Within r2SCAN+rVV10, N2H4 adsorbed on hydroxylated wurtzite ZnO(0001) with 5.6 bridging OH per nm² (0.92 intact molecules per nm²) (remark: the slab has an unscreened polarization field; a bond of the surface opens) is found to have a shortest N(adsorbate)-Zn(surface) bond length of 2.13 Å, a smallest H-acceptor separation among adsorbate-donated N-H···O hydrogen bonds of 1.67 Å, a maximum change in N–H bond length upon adsorption of 0.048 Å and a maximum change in N–N bond length upon adsorption of 0.024 Å.